{"compound": "Se₂Zr", "space_group": "P6̄m2, No. 187", "system": "two-dimensional (2D) nanosheet, 3 monolayers", "method": "rev-vdW-DF2", "density of states within about 0.2 eV of the Fermi level [states/eV per atom]": 0.330}
{"compound": "Ni₂PdZn₃", "system": "thin film exposing the (110) face, about 8 Å thick, with platinum in place of the outermost nickel", "method": "HSE06", "remark": "doubtful", "density of states within about 0.2 eV of the Fermi level [states/eV per atom]": 0.401}